First-principles data

We ran r2SCAN on Mg3GaSn2 (C2/c) and found that its resistivity times mean free path along worst axis is 16.3 ×10⁻¹⁶ Ω m². When V6AuSn (Amm2) is calculated with r2SCAN, the resistivity times mean free path along worst axis is 36.2 ×10⁻¹⁶ Ω m². We ran r2SCAN on HfZnAl (P6_3/mmc) and found that its resistivity times mean free path along worst axis is 26.8 ×10⁻¹⁶ Ω m². We ran r2SCAN on Hf3ZrPd2 (P4mm) and found that its resistivity times mean free path along worst axis is 16.1 ×10⁻¹⁶ Ω m². We ran r2SCAN on Ni13Ga9 (C2/m) and found that its resistivity times mean free path along worst axis is 27.0 ×10⁻¹⁶ Ω m². When Mg4Pt5Sn6 (R3m) is calculated with r2SCAN, the resistivity times mean free path along worst axis is 18.2 ×10⁻¹⁶ Ω m². We ran r2SCAN on BaSr3Mg4 (P4/mmm) and found that its resistivity times mean free path along worst axis is 29.7 ×10⁻¹⁶ Ω m². We ran r2SCAN on Sc3Pt2Zn3 (P-62m) and found that its resistivity times mean free path along worst axis is 20.3 ×10⁻¹⁶ Ω m². When Zr3MnFe8 (R3m) is calculated with r2SCAN, the resistivity times mean free path along worst axis is 24.7 ×10⁻¹⁶ Ω m² and the spin polarisation of current is 22 %. We ran r2SCAN on LaMgTl (P-62m) and found that its resistivity times mean free path along worst axis is 493 ×10⁻¹⁶ Ω m². When La2ZrPd9 (P4/mmm) is calculated with r2SCAN, the resistivity times mean free path along worst axis is 26.5 ×10⁻¹⁶ Ω m². When In5Te6 (C2/m) is calculated with r2SCAN+rVV10, the resistivity times mean free path along worst axis is 30.5 ×10⁻¹⁶ Ω m². When Sr4Ta3O10 (I4/mmm) is calculated with r2SCAN, the resistivity times mean free path along worst axis is 56.0 ×10⁻¹⁶ Ω m². When Tc8N (P-3m1) is calculated with r2SCAN, the resistivity times mean free path along worst axis is 9.45 ×10⁻¹⁶ Ω m². When Hf4RhAl (I422) is calculated with r2SCAN, the resistivity times mean free path along worst axis is 54.6 ×10⁻¹⁶ Ω m². When Hf2NiAs (P2_1/m) is calculated with r2SCAN, the resistivity times mean free path along worst axis is 39.9 ×10⁻¹⁶ Ω m². When Y4PdZn3 (P4/mmm) is calculated with r2SCAN, the resistivity times mean free path along worst axis is 21.1 ×10⁻¹⁶ Ω m². When Ca2MgAl3 (R-3m) is calculated with r2SCAN, the resistivity times mean free path along worst axis is 15.2 ×10⁻¹⁶ Ω m². When Y2Pd3AlGe4 (P-4m2) is calculated with r2SCAN, the resistivity times mean free path along worst axis is 71.3 ×10⁻¹⁶ Ω m². When Y2Pt6Ga (C2/m) is calculated with r2SCAN, the resistivity times mean free path along worst axis is 18.3 ×10⁻¹⁶ Ω m². We ran r2SCAN on LaCu3Al2 (Cmmm) and found that its resistivity times mean free path along worst axis is 14.6 ×10⁻¹⁶ Ω m². We ran r2SCAN on SrZn3Ge2 (C2/m) and found that its resistivity times mean free path along worst axis is 76.0 ×10⁻¹⁶ Ω m². When Ta5Mo2 (C2/m) is calculated with r2SCAN, the resistivity times mean free path along worst axis is 13.6 ×10⁻¹⁶ Ω m². We ran r2SCAN on V4C3S (P6_3/mmc) and found that its resistivity times mean free path along worst axis is 22.9 ×10⁻¹⁶ Ω m².